ωB97M-V//r²SCAN+rVV10 predicts that a neutral Sc atom on Al's site in clean AlN(10-10) (1.23 nm² cell) (remark: r2SCAN+rVV10 missed its lab check) has a segregation energy from the sixth atomic layer to the top atomic layer (negative if favourable) of -1.09 eV, a segregation energy from the sixth atomic layer to the second atomic layer (negative if favourable) of -0.14 eV, a segregation energy from the sixth atomic layer to the third atomic layer (negative if favourable) of -0.16 eV and a segregation energy from the sixth atomic layer to the fourth atomic layer (negative if favourable) of -0.01 eV.
RPBE//r²SCAN+rVV10 gives a neutral Si atom on Ge's site in H-covered Ge(110) (1.36 nm² cell) (remark: r2SCAN+rVV10 missed its lab check) a segregation energy from the sixth atomic layer to the top atomic layer (negative if favourable) of -0.15 eV, a segregation energy from the sixth atomic layer to the second atomic layer (negative if favourable) of -0.01 eV, a segregation energy from the sixth atomic layer to the third atomic layer (negative if favourable) of -0.01 eV and a segregation energy from the sixth atomic layer to the fourth atomic layer (negative if favourable) of 0.00 eV.
r²SCAN+rVV10 predicts that a neutral Al atom on Ga's site in GaAs(110) surface without adsorbates (1.35 nm² cell) (remark: this method missed its lab check) has a segregation energy from the sixth atomic layer to the top atomic layer (negative if favourable) of 0.20 eV, a segregation energy from the sixth atomic layer to the second atomic layer (negative if favourable) of -0.03 eV, a segregation energy from the sixth atomic layer to the third atomic layer (negative if favourable) of 0.01 eV and a segregation energy from the sixth atomic layer to the fourth atomic layer (negative if favourable) of 0.00 eV.
r²SCAN+rVV10 predicts that a neutral Pb atom on Si's site in hydrogen-passivated silicon (110) surface (1.25 nm² cell) (remark: this method missed its lab check) has a segregation energy from the sixth atomic layer to the top atomic layer (negative if favourable) of 0.11 eV, a segregation energy from the sixth atomic layer to the second atomic layer (negative if favourable) of -0.14 eV, a segregation energy from the sixth atomic layer to the third atomic layer (negative if favourable) of -0.04 eV and a segregation energy from the sixth atomic layer to the fourth atomic layer (negative if favourable) of -0.02 eV.